CH$_3$NC(CH$_3$)NCH$_2$* + O* -> CH$_3$NC(CH$_3$)NCH* + OH* on Ru (10-11) | optB88-vdW//rev-vdW-DF2 (remark: the same calculation in rev-vdW-DF2 missed its lab check) | reaction barrier referenced to the separately adsorbed reactants 1.33 eV
reaction Al(N(CH3)2)3* + Ti(N(CH3)2)2Cl2* → Al(N(CH3)2)3Cl* + Ti(N(CH3)2)2Cl* on Al-terminated Al3Ti(110) | optB88-vdW//rev-vdW-DF2 (remark: the same calculation in rev-vdW-DF2 missed its lab check; close to its periodic image, so may depend on the cell's size; a much lower path may exist) | reaction barrier referenced to the separately adsorbed reactants 1.37 eV
reaction NH$_3$* + O* → NH$_2$* + OH* on Rh(111) precovered with 9.9 O per nm², A = 1.01 nm² | RPBE//rev-vdW-DF2 (remark: the layer rearranges into a higher form than its reference, and a lower one may exist; the search may have missed a lower arrangement of the layer) | reaction barrier referenced to the separately adsorbed reactants 1.35 eV | E$_{TS}$ − E(separately adsorbed products) 0.57 eV | change in apparent activation energy relative to the clean surface, both measured from the gas phase 1.83 eV
the reaction MoO2Br2* + Al* → MoO2Br* + AlBr* on Mo(111) | optB88-vdW//rev-vdW-DF2 (remark: the same calculation in rev-vdW-DF2 missed its lab check) | reaction barrier referenced to the separately adsorbed reactants 0.77 eV
CH$_3$NC(CH$_3$)NCH* + O* -> CH$_3$NC(CH$_3$)NC* + OH* on Ni (111) | optB88-vdW//rev-vdW-DF2 (remark: the same calculation in rev-vdW-DF2 missed its lab check) | reaction barrier referenced to the separately adsorbed reactants 1.40 eV
the reaction CHCCHC* + O* → CCHCC* + OH* on Ir(211) | rev-vdW-DF2 (remark: this method missed its lab check) | reaction barrier referenced to the separately adsorbed reactants 1.71 eV
reaction TiCl$_2$* + H* → TiCl* + HCl* on the N/Ti-terminated TiN(100) surface | rev-vdW-DF2 (remark: this method missed its lab check; the saddle is only one stage's, and another may be higher; freeing the products takes more than this barrier; DFT didn't follow the whole path; a reactant or product has no intact minimum) | reaction barrier referenced to the separately adsorbed reactants 2.73 eV
W(CO)$_6$* + O* -> W(CO)$_5$* + CO$_2$* on W (110) | RPBE//rev-vdW-DF2 (remark: a lower minimum lies just before the saddle; DFT didn't follow the whole path) | reaction barrier referenced to the separately adsorbed reactants 0.64 eV